Simulation summary

When NbMo4 in C2/m is calculated with DFT-r2SCAN, the shear elastic modulus is 112 GPa, the Young's modulus E is 292 GPa, the Poisson's ratio (μ) is 0.31, the mass density is 9.87 g/cm3, the B is 253 GPa and the A_U is 0.36.

When bismuth manganese ruthenium oxide (Bi₂MnRuO₈) in Cmmm, orthorhombic is calculated with r²SCAN+U, the shear elastic modulus is 72.9 GPa, the Young's modulus E is 190 GPa, the Poisson's ratio (μ) is 0.30, the mass density is 7.78 g/cm3, the B is 156 GPa and the A_U is 1.9.

We ran DFT-r2SCAN on RhIr in R-3m and found that its shear elastic modulus is 203 GPa, its Young's modulus E is 506 GPa, its Poisson's ratio (μ) is 0.25, its mass density is 17.6 g/cm3, its B is 333 GPa and its A_U is 0.22.

When intermetallic Ba₃Ru₄Ga₄ in I4̄3m, cubic is calculated with DFT-r2SCAN, the shear elastic modulus is 26.1 GPa, the Young's modulus E is 69.8 GPa, the Poisson's ratio (μ) is 0.34, the mass density is 7.33 g/cm3, the B is 70.7 GPa and the A_U is 0.70.

When intermetallic Rh₃IrPt₁₂ in P4/mmm, tetragonal is calculated with DFT-r2SCAN, the shear elastic modulus is 85.3 GPa, the Young's modulus E is 230 GPa, the Poisson's ratio (μ) is 0.35, the mass density is 19.8 g/cm3, the B is 258 GPa and the A_U is 0.26.

We ran DFT-r2SCAN on intermetallic Pt₄Zn₃Al in I4/mmm, tetragonal and found that its shear elastic modulus is 80.7 GPa, its Young's modulus E is 213 GPa, its Poisson's ratio (μ) is 0.32, its mass density is 14.7 g/cm3, its B is 200 GPa and its A_U is 0.37.

We ran DFT-r2SCAN on titanite-type CaAlSiO₄F and found that its shear elastic modulus is 82.7 GPa, its Young's modulus E is 207 GPa, its Poisson's ratio (μ) is 0.25, its mass density is 3.44 g/cm3, its B is 134 GPa and its A_U is 0.93.

When uranium cobalt boride (U₃Co₇B₂) in P6₃/mmc, hexagonal is calculated with DFT-r2SCAN, the shear elastic modulus is 96.4 GPa, the Young's modulus E is 248 GPa, the Poisson's ratio (μ) is 0.28, the mass density is 13 g/cm3, the B is 192 GPa and the A_U is 0.21. In the lab, it shows a density of 12.73 g/cm³ (Dy3Ni7B2 type, X-ray diffraction).